First-principles data

We ran LAK on r2SCAN geometries on a Zn atom (bonded to 4 O; 3.46 Å from the defect) at interstitial H (charge -1; as H on metal; nearest metals Zn at 1.6 Å, Zn at 2.7 Å, Zn at 2.8 Å, Zn at 3.0 Å and Zn at 3.2 Å) in gallium zinc oxide (amorphous, 1 Ga per 5 Zn) (remark: such values missed their lab check; a learned potential made the glass; usually not the lowest form at this charge; includes a lasting rearrangement of the glass; the sign means little, as η is near 1) and found that its quadrupole coupling C_Q of ⁶⁷Zn is 17.8 MHz.
When an O atom (bonded to 2 In and 2 Zn at 1.99 to 2.16 Å) in low-density amorphous InGaZnO4 (5.53 g/cm³) (defect-free, quenched sample 4) is calculated with LAK on r2SCAN geometries (remark: such values missed their lab check; a learned potential made the glass), the quadrupole coupling C_Q of ¹⁷O is -1.71 MHz.
When the (321) TB in C11b MoSi2 is calculated with DFT-r2SCAN (remark: not checked against measurements), the grain boundary energy is 1.586 J/m² and the excess volume per area is 0.24 Å.
When TiBr4/NiSi(010), clean surface, Pnma setting (b shortest) (coverage 0.89 per nm², intact) is calculated with vdW-DF2 (remark: not checked against measurements; the thin slab distorts; the surface is metastable, as it has a lower form; at best metastable, as a reacted form is lower in r2SCAN+rVV10), the adsorption energy (negative if bound) is -0.79 eV.
We ran RPBE//rev-vdW-DF2 on atomic Br adsorbed on Si-terminated C49-TiSi2(021) (axes a < c < b) (remark: the same calculation in rev-vdW-DF2 missed its lab check) and found that its adsorption energy (negative if bound) is -2.72 eV and its formation energy (against HBr(g) and H2(g)) is -1.13 eV.
We ran rev-vdW-DF2 on Al(C2H5)(EtCp) adsorbed on Al-terminated RuAl(100) and found that its net Bader charge on the adsorbate is -1.06 e, its work function change on adsorption (one adsorbate per 1.61 nm²) is -0.07 eV and its highest harmonic wavenumber of the adsorbate is 3054 cm-1.
When the second transition state in the aqueous cleavage of the B-O bond of B(OH)F-OSi(OH)3 (a cluster model of borosilicate glass) by HF with H3O⁺ (3 further explicit waters, etchant at 1 mol/L, its parts already together, associative path; at this point: H transfer) is calculated with B3LYP-D4/C-PCM, the B-O distance (bond to the leaving group) is 1.533 Å and the magnitude of the imaginary frequency is 572 cm-1.
When a Mg-on-Si substitution (MgSi) in 4H-CSi (P63mc, no. 186) (4H polytype, quasi-cubic (k) Si site, charge -2, no free-carrier scattering, 1e20 defects/cm³) is calculated with PBEsol (partly with r2SCAN force constants) + T-matrix and Boltzmann transport (remark: the same calculation in r2SCAN missed its lab check on dopants that give free carriers; the defect's scattering is probably a little low), the mean phonon-defect scattering rate from the force-constant change alone (2 THz) is 0.097 ns⁻¹, the mean phonon-defect scattering rate from the force-constant change alone (3 THz) is 0.50 ns⁻¹, the mean phonon-defect scattering rate from the force-constant change alone (4 THz) is 1.9 ns⁻¹, the mean phonon-defect scattering rate from the force-constant change alone (6 THz) is 41 ns⁻¹, the mean phonon-defect scattering rate from the force-constant change alone (8 THz) is 110 ns⁻¹ and the mean phonon-defect scattering rate from the force-constant change alone (12 THz) is 65 ns⁻¹.
When C interstitial at the asymmetric 22° (10 -9 -1 7)/(5 -11 6 7) grain boundary in hcp Ru (site ranked 20 of 101 from the most stable by a learned potential, 0.84 solute atoms per nm²) is calculated with LAK + Landauer transport (remark: the same calculation in r2SCAN missed its lab check on pure metals' clean boundaries), the specific resistance added to the clean boundary's is 0.003 fΩ m², the specific resistance is 0.667 fΩ m², the mean electron reflection probability (incident from the (10 -9 -1 7) grain) is 50.9 %, the mean electron reflection probability (incident from the (5 -11 6 7) grain) is 52.1 % and the Landauer conductance per area is 0.7722 ×10¹⁵ S/m².
When W (Im-3m, no. 229) (in uniaxial strain normal to (111), lateral lattice held) is calculated with DFT-r2SCAN, the distance between the W-W neighbours that the load stretches most (at 15% tensile strain) is 3.154 Å, the distance between the W-W neighbours that the load stretches most (at 18% tensile strain) is 3.236 Å, the distance between the W-W neighbours that the load stretches most (at 21% tensile strain) is 3.319 Å, the distance between the W-W neighbours that the load stretches most (at 24% tensile strain) is 3.401 Å, the distance between the W-W neighbours that the load stretches most (at 27% tensile strain) is 3.483 Å and the distance between the W-W neighbours that the load stretches most (at 30% tensile strain) is 3.565 Å.
We ran r2SCAN+rVV10 on a free-standing (110) film of 5 cation layers cut from polar orthorhombic (Pmn21) HfO2 (indexed on a 3.4 × 5.1 × 3.8 Å cell, with 2 × (O replaced by 2 F) on each face per 47 Å² cell) (remark: not checked against measurements) and found that its mean bond length of F bound to 1 cation (at the surface) is 1.90 Å, its mean Bader charge of F bound to 1 cation (at the surface) is -0.68 e, its mean bond length of F bound to 2 cations (at the surface) is 2.13 Å, its mean Bader charge of F bound to 2 cations (at the surface) is -0.75 e, its mean bond length of O bound to 3 cations (at the surface) is 2.11 Å and its mean Bader charge of O bound to 3 cations (at the surface) is -1.31 e.
When an In atom (bonded to 6 O at 2.02 to 2.47 Å) in In-Ga-Zn oxide (amorphous, 3:1:1 metal atomic ratio) (defect-free, quenched sample 1) is calculated with r2SCAN with semicore states (remark: such values missed their lab check, which had only other elements; a learned potential made the glass), the quadrupole coupling C_Q of ¹¹⁵In is -425 MHz.
We ran TASK on r2SCAN geometries on β-Ga2O3 (space group C2/m) doped with 3.2×10²¹ cm⁻³ Nb (8.33% substitution on the Ga sublattice) (periodic array of neutral dopants, site beside 6 O, at the undoped r2SCAN lattice, site symmetry m, no spin-orbit coupling) (remark: not checked against measurements; dopant states pin the Fermi level, so the carrier count is an estimate) and found that its Fermi level above the conduction band edge (undoped host with as many electrons in rigid bands) is 0.245 eV and its density of states at the Fermi level (undoped host with as many electrons in rigid bands) is 6.1e+20 per eV per cm³.
We ran r2SCAN+rVV10 on HfO2:La,Ti (P21/c monoclinic), La on 12.5% and Ti on 6.25% of cation sites, compensating vacancies on 3.12% of O sites (stress-free, one quasi-random Hf26La4Ti2O62 cell) and found that its effective coordination number of La is 6.3, its mean bond length of La is 2.386 Å, its effective coordination number of Hf is 6.5, its mean bond length of Hf is 2.123 Å, its effective coordination number of Ti is 5.3 and its mean bond length of Ti is 1.967 Å.
We ran r2SCAN on r2SCAN+rVV10 geometries on one H2 molecule in P2O5-SiO2 glass with an atomic ratio Si:P of 8:1 (model composition Si32P4O74) (at one cell's bottleneck, in a ring of 6 Si and 6 O atoms, centred 2.15 Å from the nearest atom of the undisturbed glass, closest contact H to O 2.25 Å) (remark: not checked against measurements; the glass is a bond-switching model) and found that its barrier to permeation (highest point of the easiest path through the glass, relative to the free gas) is 0.52 eV and its barrier to diffusion (highest point of the easiest path through the glass, relative to the lowest site) is 0.57 eV.
We ran DFT-PBEsol on the polar Pca2₁ phase of Hf0.5Zr0.5O2 with 12.5 cat.% Yb and compensating vacancies on 3.12% of O sites (stress-free, one quasi-random Hf14Zr14Yb4O62 cell, single domain, axis 1 the long one and 3 along the polarization as counted from fluorite) (remark: not checked against measurements) and found that its elastic constant C11 is 327 GPa, its elastic constant C22 is 372 GPa, its elastic constant C33 is 376 GPa, its elastic constant C23 is 131 GPa, its elastic constant C13 is 115 GPa and its elastic constant C12 is 142 GPa.
We ran DFT-HSE06 on Be-doped wurtzite ZnO with Be on 41.7% of cation sites (stress-free, one quasi-random Zn28Be20O48 cell) (remark: the same calculation in r2SCAN+rVV10 missed its lab check) and found that its optical permittivity perpendicular to c is 3.42 and its optical permittivity along c is 3.50.
We ran optB88-vdW//rev-vdW-DF2 on H2O(ads) on O-precovered Mo(110) with an O areal density of 10.7 × 10^14 cm⁻² (1.12 nm² cell) (remark: the same calculation in rev-vdW-DF2 missed its lab check on clean surfaces; the layer rearranges into a lower form than its reference) and found that its adsorption energy (negative if bound) is -0.82 eV and its change in adsorption energy from the clean surface (positive if weaker) is -0.13 eV.
When the aqueous wet-etch step in which water breaks the Ge-H bond of the germanium model cluster GeH(GeH3)2-H (3 further explicit waters, in pure water, direct path with no adduct) is calculated with ωB97M-V/SMD//B3LYP-D4 (remark: this method missed its lab check; ωB97M-V's barriers for Ge and SiGe are far above those from measured etch rates), the Gibbs energy barrier at 25 °C (largest rise from the reactants or any minimum reached first) is 189.2 kJ/mol and the log10 of the Eyring rate per bond in s⁻¹ (25 °C, in pure water) is -20.4.
We ran DD-PBE0 on HSE06 geometries on a Se–vacancy defect pair (SeSi–VSi) in diamond cubic Si (Fd-3m, no. 227) (charge 0, spin 1, about C3v symmetry, nucleus: Si with 3 Si at 2.35 to 2.37 Å, with the most spin, mean of 3 alike) (remark: the ground state is unsure; the isotropic part lacks core polarization) and found that its isotropic ²⁹Si hyperfine coupling a is -216 MHz and its axial ²⁹Si hyperfine coupling b (A∥ = a + 2b) is -16.9 MHz.
When the fragmentation of surface-bound Mo(NH2)(CO)2 into surface-bound Mo(CO)2 and NH2 on the (001) face of beta-Mo2N terminated by molybdenum and nitrogen is calculated with RPBE//rev-vdW-DF2 (remark: the surface itself rearranges), the activation barrier from the adsorbed reactant is 1.68 eV.
We ran transition-state theory on ωB97M-V//r2SCAN+rVV10 on the reaction O-H* + AlMe3 → O-AlMe2* + CH4 (AlMe3 = trimethylaluminium) at a full inhibitor layer of aniline (bound by aniline + OH* → C6H6N* + H2O; 4.5 per nm²), less one molecule per cell, on non-crystalline Al2O3 with 7.2 surface OH groups per square nanometer (1.11 nm² cell, gas at 10 Pa) (remark: not checked against measurements; one patch of a glass that a learned potential made; the slab has a lower form; with estimated vibrations) and found that its log10 of the rate constant of the reaction from the adsorbed state in s⁻¹ (250 °C) is -2.1.
We ran DFT-r2SCAN on an O atom (bonded to 1 In and 2 Ga; 3.05 Å from the defect) (the lower in coupling of 2 such) at an O vacancy (charge +2; the missing O was bonded to 1 In and 2 Ga; nearest metals In at 2.1 Å, Ga at 2.2 Å, Ga at 2.3 Å, Ga at 2.7 Å and Ga at 3.2 Å) in indium gallium oxide (amorphous, 1 In per 1 Ga) (remark: such values missed their lab check; a learned potential made the glass; includes a lasting rearrangement of the glass) and found that its quadrupole coupling C_Q of ¹⁷O is 4.68 MHz and its field-gradient asymmetry η is 0.55.
We ran HSE06 on r2SCAN geometries on an In atom (neighbours O at 2.05, 2.08, 2.11, 2.19 and 2.27 Å; nearest metal Ga at 2.92 Å; 3.87 Å from the defect) at an O vacancy (charge +1; the missing O was bonded to 3 Ga; nearest metals Ga at 1.8 Å, Ga at 2.0 Å, Ga at 2.2 Å, Ga at 3.1 Å and Zn at 3.1 Å) in amorphous In-Ga-Zn oxide (In:Ga:Zn = 1:4:1) (remark: a learned potential made the glass; it may ionize in a larger cell; this form is never the stable one in HSE06) and found that its net s spin on the atom (in its PAW sphere) is 0.006 electrons, its net p spin on the atom (in its PAW sphere) is 0.002 electrons and its net d spin on the atom (in its PAW sphere) is 0.000 electrons.